Calculated properties

InAlNSb [R3m] by DFT (PBE) => density 5.175 g/cm³, mean distance to the nearest neighbour 2.175 Å, lattice constant a 3.937 Å, lattice constant c 19.90 Å, mean distance from the Al site to its first shell of neighbours 1.866 Å
cadmium tin oxide (CdSnO$_2$) [P2$_1$/m], under 12 GPa by PBE+D3(BJ) => density 8.320 g/cm³, mean distance to the nearest neighbour 2.129 Å, shortest distance from Cd to its first shell of neighbours 2.161 Å, longest distance from Cd to its first shell of neighbours 2.747 Å, change in volume -23.63 %
hafnium tantalum niobium nitride (HfTa$_2$Nb$_2$N$_5$) [R3m] by DFT (PBE) => density 12.04 g/cm³, mean distance to the nearest neighbour 2.211 Å, lattice constant a 3.148 Å, lattice constant c 38.38 Å, mean distance from the Hf site to its 6 nearest neighbours 2.240 Å
zinc tantalum antimonide (ZnTaSb$_2$) [R3m] by DFT (PBE) => density 6.704 g/cm³, mean distance to the nearest neighbour 2.673 Å, lattice constant a 4.362 Å, lattice constant c 22.09 Å, mean distance from the Ta site to its 4 nearest neighbours 2.723 Å